Si3H8* → SiH3SiHSiH3* + H* on Co/Si-terminated CoSi(100) with 0.6 iPr-dad per nm², 1.56 nm² cell, iPr-dad: 1,4-diisopropyl-1,4-diazabutadiene; RPBE//rev-vdW-DF2; reverse reaction barrier with respect to separately adsorbed products: 0.78 eV; ETS − E(gas-phase reactant): -1.53 eV
elementary step Si2H6(ad) → SiH3SiH2(ad) + H(ad) on acac-modified Ru(0001) (ligand density 2.5 nm⁻²), 1.59 nm² cell, acac: acetylacetonate; r2SCAN+rVV10//rev-vdW-DF2 (remark: the same calculation in rev-vdW-DF2 missed its lab check on clean surfaces' barriers; an adsorbate has partly split; the top lies below the separated reactants or products); reverse reaction barrier with respect to separately adsorbed products: -0.17 eV
the reaction CH3OH* + Cl* → CH3O* + HCl* on Mo(110) precovered with 8.9 Cl per nm², 1.12 nm² cell; r2SCAN+rVV10//rev-vdW-DF2 (remark: the same calculation in rev-vdW-DF2 missed its lab check on clean surfaces' barriers; the layer rearranges into a higher form than its reference, and a lower one may exist; the saddle has no imaginary mode on a rigid slab); reverse reaction barrier with respect to separately adsorbed products: 0.83 eV
the reaction CH3CH2OH* → CH3CH2O* + H* on Ir(111) precovered with 2.9 CH2CHCH2 per nm², 1.03 nm² cell; r2SCAN+rVV10//rev-vdW-DF2 (remark: the same calculation in rev-vdW-DF2 missed its lab check on clean surfaces' barriers; the layer rearranges into a higher form than its reference, and a lower one may exist); reverse reaction barrier with respect to separately adsorbed products: 0.76 eV